Relaxed structures from a DFT study of an Al vacancy near the interface of SiO2 on the polar faces of Al0.25Ga0.75N

They can include metastable forms and reference structures, such as a clean host or a free molecule. Learned potentials proposed many of the starting structures, and made any amorphous part.

A periodic cell (Al19Ga59H6N75O73Si33, charge +3), relaxed in HSE06:
265
Lattice="11.4786 0 0 -0.4415 11.4701 0 0.8757 -0.6175 24.9292" pbc="T T T"
N 2.306 8.876 0.441
N 8.465 7.19 0.474
N 4.613 11.092 0.595
N 9.359 4.162 0.715
N 3.289 5.73 0.742
N 5.402 7.935 0.71
N 6.213 4.915 0.774
N 0.153 6.476 0.843
N 10.744 9.603 0.82
N 1.878 0.438 0.875
N 10.355 1.159 0.938
N 7.2 1.922 0.883
N 1.04 3.405 0.868
N 7.767 10.329 0.855
N 4.112 2.724 0.988
Ga 10.224 7.782 1.137
Ga 7.996 5.429 1.244
Ga 1.983 7.096 1.204
Ga 4.1 9.335 1.212
Ga 6.778 0.098 1.341
Ga 3.737 0.867 1.309
Ga 11.121 4.655 1.266
Ga 7.191 8.529 1.294
Al 1.046 10.095 1.256
Al 0.582 1.66 1.448
Ga 8.984 2.392 1.408
Al 4.999 6.19 1.407
Al 9.467 10.882 1.418
Ga 5.893 3.189 1.509
Ga 2.78 4.005 1.464
N 1.973 7.068 3.242
N 10.224 7.775 3.179
N 4.109 9.251 3.205
N 1.081 10.009 3.174
N 6.77 0.107 3.303
N 3.72 0.876 3.297
N 0.618 1.664 3.321
N 11.154 4.7 3.296
N 8.007 5.472 3.262
N 4.947 6.231 3.345
Ga 0.16 6.527 3.267
N 7.14 8.495 3.263
N 9.431 10.816 3.306
N 8.961 2.426 3.362
N 5.897 3.227 3.433
N 2.792 4.046 3.426
Ga 10.784 9.538 3.818
Ga 1.948 0.338 3.862
Ga 10.316 1.143 3.9
Ga 4.117 2.666 3.942
Ga 1.022 3.442 3.929
Ga 9.362 4.23 3.897
Al 6.286 4.994 3.937
Ga 8.486 7.242 3.866
Al 5.397 8.013 3.864
Al 2.383 8.824 3.913
Ga 7.648 10.291 3.893
Ga 4.569 11.033 3.914
Ga 7.193 1.883 3.957
Al 3.185 5.812 3.95
N 2.472 8.938 5.738
N 1.943 0.361 5.817
N 6.292 4.995 5.847
N 8.508 7.246 5.844
N 5.402 8.024 5.793
N 10.787 9.546 5.786
N 10.319 1.14 5.855
N 7.182 1.851 5.903
N 4.127 2.649 5.892
N 1.006 3.405 5.876
N 9.417 4.221 5.866
N 7.636 10.313 5.872
N 4.645 11.039 5.887
N 3.107 5.812 6.024
Al 4.122 9.286 6.41
Ga 1.118 10.01 6.412
Ga 9.423 10.836 6.438
Al 6.78 0.096 6.484
Ga 3.716 0.811 6.467
Ga 0.627 1.549 6.478
Ga 8.939 2.361 6.457
Ga 5.9 3.189 6.505
Ga 2.772 3.82 6.519
Ga 8.06 5.467 6.536
Ga 7.123 8.541 6.502
Al 11.089 4.301 6.575
Ga 5.04 6.293 6.587
Ga 10.037 8.041 6.563
N 1.992 6.316 6.668
N 2.006 6.522 7.917
N 6.806 0.095 8.385
N 3.702 0.851 8.432
N 0.666 1.558 8.422
N 9.002 2.364 8.373
N 2.841 3.841 8.423
N 11.192 4.609 8.352
N 10.319 7.766 8.392
N 4.234 9.213 8.356
N 1.081 10.092 8.408
N 9.475 10.744 8.374
N 5.896 3.211 8.458
N 8.071 5.428 8.479
N 5.132 6.232 8.546
N 7.169 8.469 8.465
Ga 0.117 6.412 8.861
Ga 10.327 1.078 8.997
Ga 7.236 1.889 9.048
Al 4.169 2.615 8.972
Ga 2.488 9 8.974
Ga 7.698 10.273 9.022
Ga 4.621 11.054 9.042
Al 1.988 0.378 9.075
Ga 1.073 3.332 9.101
Ga 9.402 4.126 9.059
Ga 3.418 5.562 9.072
Ga 8.517 7.215 9.137
Ga 10.82 9.561 9.127
Al 6.373 4.917 9.176
Al 5.467 7.999 9.194
N 4.123 2.704 10.794
N 0.225 6.46 10.753
N 2.393 8.641 10.818
N 10.329 1.089 10.884
N 9.465 4.079 10.942
N 7.741 10.268 10.928
N 2.038 0.367 11.015
N 7.288 1.893 10.987
N 1.022 3.275 11.017
N 3.235 5.7 10.996
N 4.563 10.998 11.018
N 6.355 4.907 11.117
N 8.585 7.224 11.053
N 10.87 9.57 11.094
Al 1.91 6.917 11.221
N 5.382 8.06 11.158
Ga 6.835 0.085 11.535
Ga 11.227 4.649 11.522
Ga 3.856 0.986 11.567
Al 0.573 1.494 11.587
Al 9.056 2.338 11.578
Ga 5.856 3.055 11.617
Ga 9.462 10.818 11.617
Ga 2.787 3.856 11.676
Ga 8.195 5.386 11.693
Ga 10.385 7.719 11.723
Ga 7.262 8.529 11.707
Al 3.987 9.312 11.676
Ga 1.214 10.044 11.65
Ga 5.022 6.197 11.826
O 5.079 1.935 13.032
O 2.653 9.699 13.068
O 11.727 0.843 13.171
H 2.853 3.817 13.194
O 11.429 5.237 13.207
H 10.702 7.799 13.224
O 6.957 -0.119 13.292
O 9.365 2.091 13.251
O 8.756 5.233 13.375
O 7.567 8.878 13.463
O 4.992 6.014 13.626
O 9.093 11.002 13.73
Si 10.328 1.036 13.982
Si 7.503 10.365 14.066
Si 10.145 5.25 14.19
O 3.285 7.68 14.559
Si 5.223 2.254 14.655
O 6.4 3.394 14.735
Si 2.991 9.253 14.682
O 4.359 10.06 14.87
Si 4.137 6.341 14.962
O 3.752 2.709 15.127
O 10.255 3.979 15.158
O 2.996 5.211 15.215
O 10.124 6.553 15.168
O 10.669 1.432 15.496
O 5.634 0.995 15.554
O 6.89 10.422 15.563
O 1.195 3.19 15.681
Si 2.713 3.733 15.826
O 7.768 5.592 15.841
O 1.874 9.51 15.802
Si 5.35 10.892 15.856
Si 11.109 2.932 16.012
Si 7.136 4.083 16.031
O 5.027 6.585 16.321
Si 8.955 6.664 16.271
O 8.648 8.258 16.495
O 10.923 9.641 16.629
O 8.165 3.033 16.692
O 5.928 4.279 17.092
Si 0.96 9.377 17.163
Si 9.477 9.381 17.337
O 4.838 10.55 17.334
O 3.003 3.787 17.384
O 10.631 3.061 17.557
Si 5.586 5.761 17.648
O 8.619 10.733 17.598
O 9.463 6.163 17.721
O 1.073 7.922 17.905
Si 9.07 2.966 18.048
O 1.43 10.525 18.223
O 6.92 6.272 18.458
Si 3.134 4.607 18.747
O 4.395 5.627 18.717
O 8.863 1.582 18.826
O 9.878 8.905 18.835
Si 5.363 -0.469 18.89
Si 8.469 0.031 18.921
Si 8.424 5.767 18.9
O 8.575 4.156 19.043
O 1.825 5.53 18.967
O 6.897 -0.099 19.118
O 4.495 0.886 19.117
Si 1.377 7.052 19.265
Si 1.68 -0.38 19.746
O 3.385 3.427 19.806
O 4.447 9.724 19.79
O 2.105 1.164 19.959
O 2.603 7.794 20.009
Si 3.583 1.849 20.066
Si 9.946 9.843 20.164
O 8.655 10.791 20.238
O 11.188 10.863 20.174
O 8.898 6.486 20.263
O 11.575 6.888 20.272
Si 3.257 9.097 20.693
O 2.132 10.249 20.797
Si 10.171 7.131 21.023
O 10.02 8.72 21.308
O 4.329 1.907 21.5
O 5.779 -0.225 22.098
O 3.615 8.649 22.23
O 10.077 6.468 22.546
Si 5.238 1.191 22.592
O 5.331 4.199 23.24
O 6.112 8.658 23.215
O 1.522 7.347 23.335
O 10.189 1.947 23.398
O 6.43 1.961 23.393
O 8.763 4.144 23.426
O 11.469 4.317 23.403
O 2.733 4.716 23.408
O 7.367 6.268 23.399
O 1.539 0.914 23.545
Si 2.695 8.414 23.544
Ga 6.016 10.405 23.517
O 8.2 -0.54 23.6
O 4.654 6.622 23.571
Si 8.926 6.751 23.644
O 8.708 8.34 23.577
Ga 6.998 3.731 23.718
Ga 1.19 5.607 23.686
O 2.011 9.895 23.688
O 10.33 10.359 23.658
O 4.128 0.694 23.754
Si 10.179 3.481 23.82
Ga 11.268 0.61 23.862
Si 4.199 5.087 23.859
Si 6.127 7.246 23.854
Si 2.721 -0.021 24.04
Si 8.852 9.864 24.004
H 11.561 9.117 24.732
H 8.032 1.278 24.787
H 1.975 2.756 24.773
H 5.067 2.151 24.901

A periodic cell (Al19Ga59H6N75O73Si33, charge +2, net moment 1 μB), relaxed in HSE06:
265
Lattice="11.4786 0 0 -0.4415 11.4701 0 0.8757 -0.6175 24.9292" pbc="T T T"
N 2.308 8.891 0.44
N 8.469 7.205 0.477
N 4.617 11.111 0.596
N 9.366 4.18 0.717
N 3.29 5.747 0.746
N 5.407 7.949 0.712
N 6.215 4.931 0.778
N 0.157 6.491 0.831
N 10.746 9.618 0.818
N 1.881 0.454 0.871
N 10.359 1.175 0.938
N 7.205 1.94 0.885
N 1.044 3.424 0.875
N 7.771 10.346 0.851
N 4.112 2.743 0.991
Ga 10.232 7.795 1.146
Ga 1.983 7.11 1.217
Ga 4.104 9.351 1.216
Ga 6.783 0.116 1.349
Ga 3.739 0.886 1.319
Ga 11.126 4.675 1.283
Ga 7.999 5.444 1.256
Ga 7.195 8.545 1.3
Al 1.048 10.111 1.261
Ga 8.989 2.411 1.418
Al 4.998 6.204 1.42
Al 9.471 10.897 1.424
Al 0.587 1.677 1.455
Ga 5.894 3.204 1.519
Ga 2.784 4.026 1.484
N 1.975 7.085 3.249
N 10.228 7.787 3.178
N 4.115 9.268 3.199
N 1.082 10.025 3.171
N 6.775 0.124 3.303
N 3.722 0.894 3.297
N 0.621 1.681 3.322
N 11.159 4.719 3.303
N 8.009 5.484 3.267
Ga 0.166 6.545 3.303
N 7.146 8.51 3.261
N 9.435 10.831 3.305
N 8.967 2.444 3.367
N 5.899 3.241 3.437
N 2.794 4.069 3.437
N 4.944 6.246 3.351
Ga 10.786 9.552 3.825
Ga 1.95 0.353 3.872
Ga 10.321 1.157 3.912
Ga 1.028 3.455 3.947
Ga 9.368 4.247 3.918
Ga 8.489 7.255 3.876
Al 5.401 8.027 3.869
Al 2.389 8.846 3.916
Ga 7.651 10.306 3.902
Ga 4.572 11.051 3.921
Ga 7.198 1.9 3.969
Ga 4.117 2.684 3.962
Al 6.284 5.01 3.951
Al 3.182 5.835 4.002
N 2.49 8.981 5.727
N 1.941 0.375 5.815
N 8.517 7.253 5.844
N 5.413 8.039 5.784
N 10.787 9.544 5.783
N 10.323 1.146 5.858
N 7.194 1.87 5.909
N 4.12 2.667 5.902
N 1.01 3.414 5.882
N 9.442 4.247 5.88
N 6.284 5.01 5.853
N 7.638 10.323 5.87
N 4.654 11.063 5.881
N 3.083 5.826 6.058
Al 4.139 9.305 6.412
Ga 1.118 10.024 6.419
Ga 9.426 10.839 6.441
Al 6.785 0.111 6.491
Ga 3.714 0.829 6.471
Ga 0.632 1.568 6.488
Ga 8.956 2.381 6.468
Ga 5.894 3.201 6.513
Ga 2.773 3.888 6.525
Ga 8.056 5.476 6.545
Ga 7.128 8.546 6.503
Al 11.13 4.365 6.588
Ga 4.998 6.311 6.587
Ga 10.054 8.031 6.573
N 1.923 6.373 6.709
N 2.027 6.747 8.073
N 4.231 9.2 8.337
N 6.797 0.086 8.386
N 3.699 0.845 8.428
N 0.671 1.534 8.426
N 9.004 2.36 8.38
N 2.834 3.846 8.435
N 11.202 4.607 8.375
N 10.324 7.737 8.397
N 1.097 10.044 8.393
N 9.472 10.733 8.371
N 5.89 3.204 8.462
N 8.062 5.418 8.483
N 5.107 6.221 8.545
N 7.174 8.457 8.46
Ga 2.432 8.696 8.773
Ga 0.176 6.411 8.885
Ga 10.331 1.067 8.995
Ga 7.229 1.879 9.045
Al 4.155 2.613 8.969
Ga 7.692 10.264 9.016
Ga 4.59 11.009 9.021
Al 1.995 0.317 9.052
Ga 1.079 3.314 9.103
Ga 9.409 4.126 9.063
Ga 3.359 5.586 9.075
Ga 8.524 7.203 9.136
Ga 10.831 9.54 9.101
Al 6.353 4.914 9.173
Al 5.457 7.991 9.17
N 2.391 8.601 10.733
N 4.117 2.68 10.796
N 0.211 6.442 10.791
N 10.325 1.071 10.884
N 9.46 4.064 10.95
N 7.734 10.253 10.923
N 2.026 0.335 10.995
N 7.283 1.876 10.983
N 1.018 3.253 11.021
N 3.229 5.675 11.023
N 4.558 10.975 11.003
N 6.348 4.89 11.117
N 8.575 7.206 11.052
N 5.38 8.037 11.138
N 10.861 9.543 11.07
Al 1.908 6.905 11.223
Ga 6.821 0.067 11.525
Ga 3.839 0.951 11.523
Ga 11.226 4.632 11.527
Ga 1.229 9.983 11.55
Al 0.575 1.469 11.579
Al 9.05 2.32 11.574
Ga 5.849 3.036 11.61
Al 3.962 9.273 11.6
Ga 9.462 10.793 11.592
Ga 2.783 3.836 11.681
Ga 8.187 5.369 11.691
Ga 10.377 7.699 11.721
Ga 7.249 8.511 11.695
Ga 5.012 6.181 11.818
O 5.093 1.936 13.037
O 2.66 9.625 13.029
O 11.725 0.853 13.174
H 2.842 3.763 13.2
O 11.423 5.194 13.227
H 10.653 7.798 13.229
O 6.959 -0.119 13.286
O 9.35 2.08 13.253
O 8.744 5.226 13.383
O 7.555 8.869 13.453
O 5.001 6.015 13.629
O 9.092 10.989 13.733
Si 10.322 1.026 13.974
Si 7.5 10.356 14.052
Si 10.134 5.23 14.192
O 3.298 7.669 14.608
Si 5.229 2.246 14.652
Si 2.988 9.239 14.651
O 6.399 3.392 14.755
O 4.334 10.08 14.857
Si 4.152 6.327 14.967
O 3.755 2.688 15.137
O 10.235 3.968 15.18
O 3.011 5.195 15.219
O 10.121 6.534 15.175
O 10.663 1.42 15.493
O 5.646 0.994 15.56
O 6.88 10.402 15.552
O 1.192 3.184 15.679
Si 2.714 3.718 15.82
O 1.859 9.505 15.769
Si 5.344 10.886 15.84
O 7.767 5.574 15.864
Si 11.105 2.917 16.008
Si 7.138 4.063 16.05
O 5.047 6.555 16.331
Si 8.956 6.648 16.276
O 8.641 8.242 16.497
O 10.915 9.631 16.624
O 8.169 3.011 16.708
O 5.941 4.252 17.126
Si 0.961 9.373 17.136
Si 9.471 9.369 17.33
O 4.837 10.538 17.324
O 3.001 3.772 17.381
O 10.64 3.038 17.562
O 8.613 10.722 17.596
Si 5.595 5.739 17.661
O 9.467 6.157 17.73
O 1.077 7.924 17.897
Si 9.082 2.95 18.056
O 1.432 10.525 18.196
O 6.925 6.253 18.48
Si 3.129 4.597 18.74
O 4.395 5.612 18.724
O 8.872 1.568 18.838
O 9.869 8.891 18.829
Si 8.465 0.019 18.919
O 1.822 5.526 18.949
Si 8.434 5.754 18.909
Si 4.917 10.998 18.875
O 6.892 -0.1 19.11
O 4.493 0.885 19.1
O 8.594 4.144 19.052
Si 1.381 7.049 19.253
Si 1.675 -0.391 19.722
O 3.368 3.419 19.804
O 4.441 9.729 19.785
O 2.108 1.149 19.953
O 2.616 7.779 19.995
Si 3.582 1.843 20.056
O 11.177 10.865 20.138
Si 9.943 9.835 20.152
O 8.644 10.771 20.235
O 8.91 6.476 20.271
O 11.584 6.886 20.267
Si 3.253 9.089 20.684
O 2.11 10.224 20.774
Si 10.182 7.129 21.026
O 10.036 8.72 21.301
O 4.339 1.905 21.484
O 5.778 -0.221 22.106
O 3.613 8.651 22.222
Si 5.243 1.201 22.59
O 10.084 6.479 22.552
O 5.332 4.207 23.25
O 6.115 8.672 23.22
O 1.523 7.364 23.331
O 6.439 1.974 23.381
O 10.196 1.964 23.398
O 8.765 4.155 23.428
O 11.472 4.334 23.395
O 2.737 4.734 23.406
O 7.374 6.285 23.4
O 1.541 0.928 23.54
Si 2.697 8.427 23.544
Ga 6.019 10.419 23.53
O 8.204 -0.526 23.594
O 4.662 6.633 23.57
Si 8.933 6.769 23.65
O 8.719 8.357 23.571
O 10.333 10.379 23.649
Ga 7.001 3.744 23.729
Ga 1.193 5.622 23.701
O 2.026 9.915 23.677
O 4.128 0.721 23.75
Si 10.184 3.498 23.825
Ga 11.271 0.627 23.87
Si 4.202 5.1 23.867
Si 6.133 7.259 23.86
Si 2.726 -0.002 24.04
Si 8.857 9.881 24.004
H 11.562 9.128 24.731
H 8.039 1.297 24.79
H 1.982 2.782 24.781
H 5.058 2.172 24.904

A periodic cell (Al19Ga59H6N75O73Si33, charge +1), relaxed in HSE06:
265
Lattice="11.4786 0 0 -0.4415 11.4701 0 0.8757 -0.6175 24.9292" pbc="T T T"
N 2.305 8.835 0.45
N 8.492 7.175 0.485
N 4.627 11.067 0.584
N 9.4 4.154 0.687
N 6.243 4.891 0.746
N 3.295 5.719 0.729
N 0.161 6.446 0.714
N 5.428 7.932 0.68
N 1.035 3.391 0.842
N 10.751 9.565 0.834
N 1.886 0.424 0.868
N 10.373 1.134 0.932
N 7.224 1.905 0.874
N 7.785 10.321 0.852
N 4.139 2.692 0.951
Ga 8.03 5.407 1.244
Ga 1.922 7.036 1.246
Ga 10.287 7.717 1.212
Ga 4.105 9.303 1.192
Al 1.048 10.074 1.246
Ga 6.795 0.084 1.343
Ga 3.749 0.847 1.306
Ga 11.153 4.691 1.321
Ga 7.221 8.512 1.298
Ga 9.012 2.391 1.402
Ga 2.788 3.965 1.407
Al 5.029 6.176 1.361
Al 9.487 10.857 1.431
Al 0.592 1.655 1.453
Ga 5.91 3.172 1.501
N 8.038 5.452 3.242
N 10.268 7.73 3.196
N 4.121 9.233 3.196
N 1.093 9.994 3.171
N 6.778 0.092 3.299
N 3.729 0.856 3.286
N 0.627 1.649 3.321
N 8.974 2.405 3.349
N 2.805 3.996 3.346
N 11.17 4.684 3.271
N 5.013 6.227 3.264
N 1.97 7.023 3.277
N 7.161 8.487 3.255
N 9.447 10.797 3.309
N 5.908 3.21 3.417
Al 3.267 5.752 3.846
Ga 0.158 6.485 3.81
Al 2.391 8.786 3.806
Ga 10.784 9.504 3.843
Ga 1.951 0.331 3.86
Ga 10.325 1.126 3.918
Ga 4.122 2.656 3.939
Ga 1.031 3.439 3.934
Ga 9.391 4.208 3.912
Al 6.322 4.98 3.914
Ga 8.512 7.226 3.882
Al 5.427 7.993 3.852
Ga 7.662 10.277 3.904
Ga 4.581 11.025 3.904
Ga 7.21 1.875 3.961
N 3.431 5.58 5.744
N 2.486 9.038 5.712
N 1.94 0.351 5.815
N 6.337 4.972 5.818
N 11.37 6.365 5.755
N 8.506 7.25 5.845
N 5.42 8.028 5.779
N 10.775 9.515 5.804
N 10.321 1.112 5.86
N 7.191 1.842 5.9
N 4.118 2.64 5.886
N 0.998 3.438 5.876
N 9.427 4.195 5.868
N 7.627 10.312 5.87
N 4.618 11.024 5.879
Ga 9.428 10.788 6.445
Al 6.78 0.096 6.483
Ga 3.705 0.833 6.477
Ga 0.613 1.616 6.472
Ga 8.974 2.381 6.455
Ga 5.9 3.186 6.487
Ga 2.767 3.909 6.485
Al 11.158 4.619 6.478
Ga 8.09 5.461 6.517
Ga 5.072 6.268 6.539
Ga 10.256 7.788 6.481
Ga 7.18 8.519 6.498
Al 4.216 9.284 6.476
Ga 1.015 10.07 6.476
N 11.185 4.645 8.346
N 6.769 0.103 8.38
N 3.678 0.875 8.432
N 0.656 1.571 8.416
N 8.982 2.373 8.374
N 5.871 3.225 8.444
N 2.814 3.905 8.406
N 10.276 7.775 8.415
N 4.192 9.227 8.373
N 1.067 10.092 8.426
N 9.448 10.759 8.382
N 8.045 5.44 8.47
N 5.075 6.244 8.515
N 7.136 8.48 8.464
N 1.927 6.94 8.608
Al 4.129 2.66 8.949
Ga 0.068 6.437 8.95
Ga 2.399 8.797 8.929
Ga 10.314 1.092 8.978
Ga 7.213 1.903 9.027
Ga 9.41 4.148 9.026
Ga 7.668 10.281 9.008
Ga 4.574 11.048 9.038
Al 1.965 0.37 9.062
Ga 1.037 3.375 9.058
Al 6.337 4.94 9.149
Ga 3.326 5.632 9.084
Ga 8.508 7.237 9.115
Ga 10.781 9.539 9.103
Al 5.434 8.007 9.176
N 4.095 2.72 10.781
N 10.307 1.108 10.876
N 9.439 4.096 10.931
N 0.158 6.477 10.872
N 2.37 8.688 10.863
N 7.706 10.286 10.921
N 2.005 0.383 11.006
N 7.261 1.909 10.973
N 0.998 3.298 10.994
N 8.542 7.239 11.049
N 4.54 11.019 11.019
N 6.325 4.925 11.104
N 3.22 5.704 11.051
N 10.839 9.579 11.092
Al 1.888 6.943 11.169
N 5.351 8.074 11.154
Ga 6.806 0.106 11.523
Ga 3.817 0.998 11.522
Ga 11.2 4.652 11.538
Al 0.554 1.524 11.564
Al 9.03 2.359 11.555
Ga 5.829 3.074 11.586
Ga 1.189 10.053 11.608
Ga 9.439 10.83 11.567
Ga 2.755 3.871 11.672
Ga 8.17 5.401 11.67
Ga 7.228 8.541 11.693
Al 3.954 9.334 11.669
Ga 4.992 6.21 11.826
Ga 10.333 7.741 11.751
O 5.068 1.978 13.032
O 2.669 9.738 13.106
O 11.716 0.914 13.169
O 9.332 2.125 13.24
H 2.798 3.749 13.192
O 6.942 -0.078 13.288
O 11.394 5.157 13.258
H 10.564 7.841 13.267
O 8.711 5.249 13.375
O 7.536 8.914 13.454
O 4.993 6.044 13.643
O 9.083 11.035 13.723
Si 10.306 1.072 13.957
Si 7.497 10.403 14.044
Si 10.093 5.237 14.196
Si 5.202 2.27 14.648
O 3.272 7.694 14.615
Si 2.997 9.272 14.69
O 6.378 3.408 14.77
O 4.381 10.047 14.908
Si 4.135 6.356 14.973
O 3.73 2.712 15.145
O 10.176 3.992 15.212
O 2.996 5.222 15.23
O 10.094 6.547 15.177
O 10.641 1.451 15.485
O 5.609 1.01 15.554
O 6.911 10.468 15.558
O 1.16 3.226 15.688
Si 2.69 3.746 15.824
O 1.878 9.537 15.819
O 7.748 5.587 15.881
Si 5.366 10.912 15.855
Si 11.075 2.944 16.013
Si 7.117 4.076 16.064
O 5.029 6.582 16.341
Si 8.941 6.661 16.289
O 8.637 8.257 16.521
O 10.917 9.643 16.646
O 8.136 3.017 16.732
O 5.919 4.273 17.137
Si 0.962 9.385 17.167
O 4.879 10.568 17.345
O 2.977 3.793 17.388
Si 9.471 9.383 17.352
O 10.618 3.048 17.572
O 8.612 10.734 17.625
Si 5.58 5.763 17.668
O 9.455 6.165 17.74
O 1.076 7.929 17.913
Si 9.062 2.962 18.071
O 1.426 10.53 18.234
O 6.912 6.272 18.489
O 4.383 5.631 18.732
Si 3.125 4.607 18.751
O 9.876 8.908 18.849
Si 5.37 -0.462 18.9
O 8.864 1.582 18.86
Si 8.42 5.769 18.922
Si 8.469 0.031 18.951
O 1.82 5.534 18.977
O 4.492 0.889 19.112
O 8.574 4.158 19.064
O 6.899 -0.091 19.162
Si 1.377 7.059 19.274
Si 1.681 -0.38 19.758
O 3.384 3.425 19.806
O 4.442 9.726 19.785
O 2.105 1.165 19.964
O 2.604 7.801 20.016
Si 3.584 1.848 20.07
Si 9.95 9.84 20.181
O 11.189 10.864 20.184
O 8.9 6.488 20.281
O 11.571 6.891 20.268
O 8.66 10.787 20.262
Si 3.264 9.1 20.707
O 2.136 10.252 20.806
Si 10.178 7.125 21.044
O 10.031 8.716 21.319
O 4.341 1.894 21.494
O 5.802 -0.242 22.085
O 3.638 8.663 22.236
Si 5.249 1.167 22.586
O 10.096 6.464 22.556
O 5.36 4.205 23.237
O 6.145 8.642 23.166
O 11.482 4.284 23.299
O 1.563 7.314 23.259
O 6.435 1.948 23.374
O 10.208 1.92 23.388
O 8.786 4.109 23.391
O 2.762 4.704 23.358
O 7.399 6.256 23.392
O 1.553 0.874 23.51
Si 2.709 8.378 23.547
Ga 6.031 10.382 23.514
O 8.214 -0.56 23.589
O 4.678 6.619 23.551
O 8.727 8.328 23.581
O 10.343 10.344 23.641
O 4.137 0.654 23.731
Ga 7.025 3.719 23.717
Ga 1.199 5.573 23.674
Si 8.955 6.742 23.669
O 2.021 9.86 23.702
Si 10.212 3.463 23.797
Si 4.212 5.084 23.848
Si 6.156 7.238 23.832
Ga 11.285 0.59 23.873
Si 2.728 -0.051 24.037
Si 8.87 9.853 24.01
H 1.937 2.747 24.748
H 11.561 9.052 24.745
H 8.061 1.259 24.779
H 5.12 2.107 24.867
